- elementary step RuCl4(ads) → RuCl3(ads) + Cl(ads) on CsCl-structured RuSi(110) terminated by both Ru and Si, at Ru precoverage of 16.5 nm⁻², surface cell area 0.97 nm²: RPBE//rev-vdW-DF2 (remark: the program warned about an electronic state; an adsorbed state may be short-lived; it may split as it lands) barrier height from the adsorbed reactant to the transition state 0.05 eV
- Si0.5Ge0.5(100)-(2×1) with one H on each dimer atom, then O added at 13.1 per nm², recoil ejection of SiO from the surface, outward normal recoil on the SiO moiety as a whole, bridging ligands shared with neighbours included, surface coordination 3 Si-O/1 O-Si, Si 4.83 Å down from the highest atom, 1.22 nm² surface cell, 0 K, 22.4 eV, one trajectory: r2SCAN molecular dynamics normal translational energy of SiO at t = 5.53 fs 18.86 eV, normal translational energy of SiO at t = 11.58 fs 13.01 eV, normal translational energy of SiO at t = 18.76 fs 8.78 eV, normal translational energy of SiO at t = 28.63 fs 5.95 eV, normal translational energy of SiO at t = 38.99 fs 4.21 eV, normal translational energy of SiO at t = 50.54 fs 3.38 eV
- a-Ga-Zn-O (cation ratio Ga:Zn = 1:5), H atom (neighbours Zn at 1.68 Å (which has 3 O), Zn at 1.68 Å (3 O); nearest O at 2.83 and 2.91 Å) at an O vacancy holding one H (charge 0; as H on metal; the missing O was bonded to 4 Zn; nearest metals Zn at 2.0 Å, Zn at 2.0 Å, Zn at 2.1 Å, Zn at 2.3 Å and Zn at 3.5 Å): r²SCAN (remark: a learned potential made the glass; it may ionize in a larger cell; this form is never the stable one in HSE06) s-channel spin population in the atom's projector augmented-wave sphere 0.017 electrons
- 2H-AlN, W_Al, charge state +3: PBEsol (partly with r2SCAN force constants) + T-matrix (remark: not checked against measurements; the defect's scattering is probably a little low; a charged defect's resonance can depend on the cell's size) lowest resonance frequency in phonon scattering from the phase shifts, including broad resonances 3.2 THz